Computed values

At the vdW-DF-C09 level, SnPtSe<sub>4</sub> in No. 164 shows a density of states within about 0.4 eV of the Fermi energy of 0.226 states/eV per atom. According to PBE+D3(BJ), a two-dimensional crystal of 2H-WSSe in No. 186 (3 ML) has a hole effective mass (harmonic mean over directions) of 1.006 m_0. According to r2SCAN, the (11-20) facet of CaCuP in No. 194 (t<sub>film</sub> = 8.1 Å) (remark: doubtful: it includes the strain energy of another functional's geometry) has a surface energy σ of 1.18 J/m². At the LDA level, Ti<sub>3</sub>MoSi<sub>4</sub> in No. 6 shows a density of states within about 0.4 eV of the Fermi energy of 0.591 states/eV per atom. According to PBEsol, a film, in (110) orientation, of Li<sub>3</sub>Mg<sub>2</sub> (ca. 9 Å thick, outermost lithium exchanged for cadmium) (remark: doubtful) has a density of states within about 0.2 eV of the Fermi energy of 0.646 states/eV per atom. At the RPBE level, the (0001) facet of α-quartz GeO<sub>2</sub> (t<sub>film</sub> = 7.7 Å) shows an ionization potential of 7.96 eV. At the PBEsol level, ZrMoS4 in P-6m2 shows a density of states within about 0.4 eV of the Fermi energy of 0.189 states/eV per atom. At the PBE level, HfNbC2 in R-3m shows a cell volume per atom of 11.9 Å³/atom. At the HSE03 level, the (11-20) surface of Tl3Br2I in P-6m2 (6.8 Å film) shows a calculated E<sub>g</sub> (direct) of 2.730 eV. According to r2SCAN, the (11-20) facet of Pb<sub>2</sub>SSe in No. 166 (t<sub>film</sub> = 8.5 Å) has an electron affinity χ of 3.34 eV. At the PBE level, the (010) surface of WMo in Cmmm (9.0 Å film) shows a mean nearest-neighbor separation of 2.685 Å, a film thickness measured between the outermost atomic centers of 6.597 Å and a minimum interatomic distance of 2.683 Å. According to PBE, the neutral H interstitial in YScInN<sub>3</sub> in No. 156 (supercell of 24 atoms) has a displacement d<sub>max</sub> of the most displaced host atom of 0.123 Å. At the PBE+D3 level, Hg2ZnTe3 in Imm2 (remark: doubtful: the pseudopotential, basis or grid may have caused an error; without LO-TO splitting) shows a highest-frequency Γ mode without LO–TO splitting of 220 cm^-1. According to PBE, Hf substituting for Ta (site 1 of 2) in LaLuTa2O8 in C2 (1 in 4) has a lattice constant a of 7.136 Å, a b lattice parameter of 11.19 Å, a length of lattice vector c of 5.158 Å, an average distance from the dopant site to its 4 nearest neighbors of 2.021 Å and a relative change in mean atomic volume of 0.610 %. At the EAM (force field) level, TiMoAl<sub>4</sub> in No. 10 (remark: doubtful: it relaxed to a cell whose proportions differ from the given one's by over 8%; without LO-TO splitting) shows a highest-frequency Γ mode without LO–TO splitting of 276 cm^-1. At the PBE level, the (110) facet of NbAs in No. 109 (t<sub>film</sub> = 3.6 Å) shows an electron work function of 4.27 eV.